Calculated properties

When Y2FeAu in #123 is calculated with PBEsol+DMFT, the largest paramagnetic-state d-shell local moment at long times is 0.859 μ_B, the largest instantaneous d-shell magnetic moment is 1.914 μ_B and the mass enhancement m*/m is 1.704.

When V2CSn MAX phase in P63/mmc is calculated with PBEsol+DMFT, the largest paramagnetic-state d-shell local moment at long times is 0.208 μ_B, the largest instantaneous d-shell magnetic moment is 1.819 μ_B and the mass enhancement m*/m is 1.259.

When Mn in #229 is calculated with PBEsol+DMFT, the largest paramagnetic-state d-shell local moment at long times is 1.010 μ_B, the largest instantaneous d-shell magnetic moment is 2.207 μ_B and the mass enhancement m*/m is 2.225.

When A15 V3Ir is calculated with PBEsol+DMFT, the largest paramagnetic-state d-shell local moment at long times is 0.118 μ_B, the largest instantaneous d-shell magnetic moment is 1.844 μ_B and the mass enhancement m*/m is 1.220.

We ran PBEsol+DMFT on NbMnNi2 in I4/mmm and found that its largest paramagnetic-state d-shell local moment at long times is 2.211 μ_B and its largest instantaneous d-shell magnetic moment is 2.797 μ_B.

When A15 Cr3Pt is calculated with PBEsol+DMFT, the largest paramagnetic-state d-shell local moment at long times is 0.569 μ_B, the largest instantaneous d-shell magnetic moment is 2.119 μ_B and the mass enhancement m*/m is 1.584.

When Ti2Fe4AlGa in #123 (1 + 1 superlattice) is calculated with PBEsol+DMFT, the largest paramagnetic-state d-shell local moment at long times is 0.352 μ_B, the largest instantaneous d-shell magnetic moment is 1.708 μ_B and the mass enhancement m*/m is 1.474.

When MnCo2Sn in #225 is calculated with PBEsol+DMFT, the largest paramagnetic-state d-shell local moment at long times is 3.515 μ_B and the largest instantaneous d-shell magnetic moment is 3.670 μ_B.

We ran PBEsol+DMFT on IrCo4Ni in #5 and found that its largest paramagnetic-state d-shell local moment at long times is 0.768 μ_B, its largest instantaneous d-shell magnetic moment is 1.627 μ_B and its mass enhancement m*/m is 1.944.

We ran PBEsol+DMFT on LaYFe2C4 in #1 (1 + 1 superlattice) and found that its largest paramagnetic-state d-shell local moment at long times is 0.653 μ_B, its largest instantaneous d-shell magnetic moment is 1.860 μ_B and its mass enhancement m*/m is 1.712.

When Ba2FeRuO6 in Fm-3m is calculated with PBEsol+DMFT, the largest paramagnetic-state d-shell local moment at long times is 4.643 μ_B and the largest instantaneous d-shell magnetic moment is 4.678 μ_B.

When HfNbSeSTe2 in #156 (1 + 1 superlattice) is calculated with PBEsol+DMFT, the largest paramagnetic-state d-shell local moment at long times is 0.315 μ_B, the largest instantaneous d-shell magnetic moment is 1.760 μ_B and the mass enhancement m*/m is 1.178.

When NbCo2Ga in Fm-3m is calculated with PBEsol+DMFT, the largest paramagnetic-state d-shell local moment at long times is 0.540 μ_B, the largest instantaneous d-shell magnetic moment is 1.694 μ_B and the mass enhancement m*/m is 1.976.

When SrCaRh2O2 in #115 (1 + 1 superlattice) is calculated with PBEsol+DMFT, the largest paramagnetic-state d-shell local moment at long times is 0.283 μ_B, the largest instantaneous d-shell magnetic moment is 1.165 μ_B and the mass enhancement m*/m is 1.398.

We ran PBEsol+DMFT on FeCoC in #10 (1 + 1 superlattice) and found that its largest paramagnetic-state d-shell local moment at long times is 0.778 μ_B, its largest instantaneous d-shell magnetic moment is 1.890 μ_B and its mass enhancement m*/m is 1.906.

We ran PBEsol+DMFT on MgMnSe2 in P4/nmm (4 + 4 superlattice) (remark: not the ground state) and found that its largest paramagnetic-state d-shell local moment at long times is 4.814 μ_B and its largest instantaneous d-shell magnetic moment is 4.833 μ_B.

When ZrTiSi4 in Amm2 (1 + 1 superlattice) is calculated with PBEsol+DMFT, the largest paramagnetic-state d-shell local moment at long times is 0.089 μ_B, the largest instantaneous d-shell magnetic moment is 1.627 μ_B and the mass enhancement m*/m is 1.064.

We ran PBEsol+DMFT on ZrNb2Cd in #131 and found that its largest paramagnetic-state d-shell local moment at long times is 0.268 μ_B, its largest instantaneous d-shell magnetic moment is 1.793 μ_B and its mass enhancement m*/m is 1.171.

We ran PBEsol+DMFT on FeCo2Ir2ZnGa2 in #99 (1 + 1 superlattice) and found that its largest paramagnetic-state d-shell local moment at long times is 2.675 μ_B and its largest instantaneous d-shell magnetic moment is 2.864 μ_B.

When NbWC2 in #26 (4 + 4 superlattice) is calculated with PBEsol+DMFT, the largest paramagnetic-state d-shell local moment at long times is 0.115 μ_B, the largest instantaneous d-shell magnetic moment is 1.655 μ_B and the mass enhancement m*/m is 1.043.

When Cu3FeS4 in P-43m is calculated with PBEsol+DMFT, the largest paramagnetic-state d-shell local moment at long times is 2.180 μ_B and the largest instantaneous d-shell magnetic moment is 2.583 μ_B.

When HfRh2As2 in #164 is calculated with PBEsol+DMFT, the largest paramagnetic-state d-shell local moment at long times is 0.048 μ_B, the largest instantaneous d-shell magnetic moment is 1.195 μ_B and the mass enhancement m*/m is 1.072.

When MnCo3Ga4 in P4/mmm is calculated with PBEsol+DMFT, the largest paramagnetic-state d-shell local moment at long times is 2.394 μ_B and the largest instantaneous d-shell magnetic moment is 2.869 μ_B.

We ran PBEsol+DMFT on MnFeNi4GaSi in #123 (1 + 1 superlattice) and found that its largest paramagnetic-state d-shell local moment at long times is 3.350 μ_B and its largest instantaneous d-shell magnetic moment is 3.534 μ_B.

When CrRu2ZnGa in #59 (2 + 2 superlattice) is calculated with PBEsol+DMFT, the largest paramagnetic-state d-shell local moment at long times is 1.181 μ_B, the largest instantaneous d-shell magnetic moment is 2.344 μ_B and the mass enhancement m*/m is 2.041.

We ran PBEsol+DMFT on Pt2Rh2CuAl3 in #47 (3 + 3 superlattice) and found that its largest paramagnetic-state d-shell local moment at long times is 0.057 μ_B, its largest instantaneous d-shell magnetic moment is 1.137 μ_B and its mass enhancement m*/m is 1.057.

When TiVN2 in #166 (1 + 1 superlattice) is calculated with PBEsol+DMFT, the largest paramagnetic-state d-shell local moment at long times is 0.723 μ_B, the largest instantaneous d-shell magnetic moment is 1.927 μ_B and the mass enhancement m*/m is 1.806.

We ran PBEsol+DMFT on Nb3Tl in #223 and found that its largest paramagnetic-state d-shell local moment at long times is 0.197 μ_B, its largest instantaneous d-shell magnetic moment is 1.754 μ_B and its mass enhancement m*/m is 1.153.

We ran PBEsol+DMFT on FeCo2Ni2 in P4/m (1 + 1 superlattice) and found that its largest paramagnetic-state d-shell local moment at long times is 2.220 μ_B and its largest instantaneous d-shell magnetic moment is 2.569 μ_B.